Simulation summary

CH3Cl adsorption on Ni-terminated δ-Ni2Si(100), axes ordered b < a < c by rev-vdW-DF2 → adsorption zero-point energy difference, adsorbed minus free state 0.03 eV, total net Bader charge summed over the adsorbate atoms 0.04 e, adsorption-induced work function shift Δφ for a surface area of 1.05 nm² per adsorbate -0.66 eV, harmonic ν_max of the adsorbate 3086 1/cm
Ir(acac)3/Ir(111), acac: acetylacetonate by rev-vdW-DF2 → adsorption zero-point energy difference, adsorbed minus free state -0.06 eV, total net Bader charge summed over the adsorbate atoms -0.43 e, adsorption-induced work function shift Δφ for a surface area of 1.61 nm² per adsorbate -1.87 eV, harmonic ν_max of the adsorbate 3112 1/cm